Q: What does OFR2 give for Ta<sub>2</sub>Se<sub>3</sub> (tantalum selenide) in P2<sub>1</sub>/m ((001) in-plane biaxial strain of +1.5%)?
A: The computed E<sub>g</sub> is 0.00 eV.

Q: What does PBEsol+SOC give for intermetallic Nb<sub>3</sub>Pd<sub>2</sub> in I4/mmm?
A: The computed E<sub>g</sub> is 0.00 eV.

Task: estimate the PBEsol result for intermetallic Ni<sub>2</sub>Cu<sub>3</sub> in Immm ((100) in-plane biaxial strain of +1%).
Answer: computed E<sub>g</sub> 0.00 eV

Task: estimate the PBEsol result for an atomically thin sheet of ordered HfSe<sub>0.75</sub>Te<sub>1.25</sub> (biaxial strain ε<sub>∥</sub> = -0.75%).
Answer: computed E<sub>g</sub> 0.00 eV

Q: What does LDA give for CrMoIr2 in P2/m (on the lattice of CrFeIr2)?
A: The computed E<sub>g</sub> is 0.00 eV.

Q: What does HISS give for Ca2SnPbAsP in P4mm (+3% biaxial strain in the (001) plane, other dimensions held)?
A: The computed E<sub>g</sub> is 0.00 eV.

Q: What does r2SCAN give for CsTaAs<sub>2</sub>O<sub>8</sub> in C2/m ((010) in-plane biaxial strain of +1%)?
A: The computed E<sub>g</sub> is 3.65 eV.

Q: What does HSE06 give for stannite Cu<sub>2</sub>ZnGeSe<sub>4</sub> (under uniaxial strain of +3% in the [110] direction)?
A: The computed E<sub>g</sub> is 0.76 eV.
As measured, unstrained Cu2ZnGeSe4 (phase not stated) has a band gap of 1.6 eV (direct).

Q: What does HSE06 give for B<sub>2</sub>Al<sub>4</sub>As<sub>5</sub>P in P3m1?
A: The computed E<sub>g</sub> is 1.09 eV.

Task: estimate the HSE06 result for K<sub>2</sub>CaPbI<sub>6</sub> (potassium calcium lead iodide) in Fm-3m.
Answer: computed E<sub>g</sub> 3.83 eV

Q: What does HSE06 give for Zn<sub>2</sub>AuGaSe<sub>4</sub> (zinc gold gallium selenide) in I-42m?
A: The computed E<sub>g</sub> is 1.33 eV.

Q: What does HSE06 give for Sn<sub>4</sub>SSe<sub>2</sub>Te in I-4m2?
A: The computed E<sub>g</sub> is 0.00 eV.

Q: What does HSE06 give for In<sub>2</sub>Ga<sub>2</sub>PAs<sub>3</sub> in F-43m?
A: The computed E<sub>g</sub> is 0.71 eV.

Q: What does TM give for Ba<sub>2</sub>ScSe<sub>4</sub> (barium scandium selenide) in I4/mmm?
A: The computed E<sub>g</sub> is 0.00 eV.

Q: What does rev-vdW-DF2 give for C6H5ClN2O2 in Pc (at 1.5 GPa)?
A: The computed E<sub>g</sub> is 1.22 eV.

Q: What does TM give for intermetallic ScTi<sub>4</sub>Tl<sub>5</sub> in P4/mmm?
A: The computed E<sub>g</sub> is 0.00 eV.